BaTaNbO6 (#26) by r2SCAN, for one domain at 0 K → size of the longitudinal piezoelectric coefficient d along c 3.0 pC/N
Na7(HPO4)2(PO4) (Pc) by r2SCAN, for one domain at 0 K → size of the longitudinal piezoelectric coefficient d along c 15.5 pC/N
Cs2NaSbF6 (Fm-3m) by a symmetry test for piezoelectricity → size of the longitudinal piezoelectric coefficient d along c 0.0 pC/N, largest coupling of a longitudinal thickness vibration 0.0 %, largest longitudinal piezoelectric strain coefficient 0.0 pC/N, largest longitudinal piezoelectric stress coefficient 0.00 C/m², largest transverse coefficient e31,f of a clamped film 0.00 C/m², largest longitudinal piezoelectric voltage coefficient 0 mV m/N
CaGaAlS4 (I-4) by r2SCAN, for one domain at 0 K → size of the longitudinal piezoelectric coefficient d along c 0.0 pC/N
wurtzite magnesium sulfide (#186) by r2SCAN+rVV10, for one domain at 0 K → size of the longitudinal piezoelectric coefficient d along c 13.7 pC/N
wurtzite lithium fluoride (#186) by r2SCAN, for one domain at 0 K → size of the longitudinal piezoelectric coefficient d along c 30.9 pC/N
ordered Ge0.25Si0.75O2 (#5) by r2SCAN, for one domain at 0 K → size of the longitudinal piezoelectric coefficient d along c 0.0 pC/N
RbNa2Nb3O9 (#158) by r2SCAN+rVV10, for one domain at 0 K → size of the longitudinal piezoelectric coefficient d along c 13.7 pC/N
Na4Mg5Se5Cl4 (#31) by r2SCAN, for one domain at 0 K → size of the longitudinal piezoelectric coefficient d along c 28.2 pC/N
AgGaSiSe4 (#82) by r2SCAN, for one domain at 0 K → size of the longitudinal piezoelectric coefficient d along c 0.0 pC/N
Na4Li3Mo3O12Cl (P-43n) by r2SCAN, for one domain at 0 K → size of the longitudinal piezoelectric coefficient d along c 0.0 pC/N
HoCuGeCl6 (R3) by r2SCAN, for one domain at 0 K → size of the longitudinal piezoelectric coefficient d along c 62.9 pC/N
Li2HgOBr2 (#36) by r2SCAN+rVV10, for one domain at 0 K → size of the longitudinal piezoelectric coefficient d along c 15.8 pC/N
KGe3NbO9 (#188) by r2SCAN, for one domain at 0 K → size of the longitudinal piezoelectric coefficient d along c 0.0 pC/N
K3InF6 (#148) by a symmetry test for piezoelectricity → size of the longitudinal piezoelectric coefficient d along c 0.0 pC/N, largest coupling k² of a plate's longitudinal thickness vibration 0.0 %, largest longitudinal piezoelectric strain coefficient d 0.0 pC/N, largest longitudinal piezoelectric stress coefficient e 0.00 C/m², largest longitudinal piezoelectric voltage coefficient g 0 mV m/N, hydrostatic piezoelectric coefficient 0.0 pC/N
Ba2MgCl6 (P-62m) by r2SCAN+rVV10, for one domain at 0 K → size of the longitudinal piezoelectric coefficient d along c 0.0 pC/N
SrCaIBr3 (#14) by a symmetry test for piezoelectricity → size of the longitudinal piezoelectric coefficient d along c 0.0 pC/N, largest coupling of a longitudinal thickness vibration 0.0 %, largest longitudinal piezoelectric strain coefficient 0.0 pC/N, largest longitudinal piezoelectric stress coefficient 0.00 C/m², largest transverse coefficient e31,f of a clamped film 0.00 C/m², largest longitudinal piezoelectric voltage coefficient 0 mV m/N
Ca2ScNbO6 (#146) by r2SCAN, for one domain at 0 K → size of the longitudinal piezoelectric coefficient d along c 18.0 pC/N
Ca2ScSbO6 (#146) by r2SCAN, for one domain at 0 K → size of the longitudinal piezoelectric coefficient d along c 30.0 pC/N
Ba4OI3Cl3 (P63mc) by r2SCAN+rVV10, for one domain at 0 K → size of the longitudinal piezoelectric coefficient d along c 33.3 pC/N
Li2MgBr4 (#31) by r2SCAN, for one domain at 0 K → size of the longitudinal piezoelectric coefficient d along c 16.5 pC/N
BaHSI (#160) by r2SCAN+rVV10, for one domain at 0 K → size of the longitudinal piezoelectric coefficient d along c 0.8 pC/N
calcium silicon nitride (CaSiN2) (#122) by PBEsol, for one domain at 0 K → size of the longitudinal piezoelectric coefficient d along c 0.0 pC/N
ZrSnO4 (Pnc2) by r2SCAN, for one domain at 0 K → size of the longitudinal piezoelectric coefficient d along c 3.6 pC/N
lanthanum oxyhydroxide (LaO(OH)) (#31) by r2SCAN, for one domain at 0 K → size of the longitudinal piezoelectric coefficient d along c 0.8 pC/N
Li3IBr2 (#36) by r2SCAN, for one domain at 0 K → size of the longitudinal piezoelectric coefficient d along c 15.8 pC/N
ordered Rb0.5Li0.5Cl (#63) by a symmetry test for piezoelectricity → size of the longitudinal piezoelectric coefficient d along c 0.0 pC/N, largest coupling of a longitudinal thickness vibration 0.0 %, largest longitudinal piezoelectric strain coefficient 0.0 pC/N, largest longitudinal piezoelectric stress coefficient 0.00 C/m², largest transverse coefficient e31,f of a clamped film 0.00 C/m², largest longitudinal piezoelectric voltage coefficient 0 mV m/N
RbSr(CO3)F (#187) by r2SCAN, for one domain at 0 K → size of the longitudinal piezoelectric coefficient d along c 0.0 pC/N
LaThTaO6 (#190) by r2SCAN, for one domain at 0 K → size of the longitudinal piezoelectric coefficient d along c 0.0 pC/N
bismuth oxyselenide (Bi2O2Se) (#139) by a symmetry test for piezoelectricity → size of the longitudinal piezoelectric coefficient d along c 0.0 pC/N, largest coupling k² of a plate's longitudinal thickness vibration 0.0 %, largest longitudinal piezoelectric strain coefficient d 0.0 pC/N, largest longitudinal piezoelectric stress coefficient 0.00 C/m², largest longitudinal piezoelectric voltage coefficient g 0 mV m/N, hydrostatic piezoelectric coefficient 0.0 pC/N
LiMgH3 (#161) by r2SCAN, for one domain at 0 K → size of the longitudinal piezoelectric coefficient d along c 1.5 pC/N
NaDyTi2O6 (#146) by PBEsol, for one domain at 0 K → size of the longitudinal piezoelectric coefficient d along c 22.4 pC/N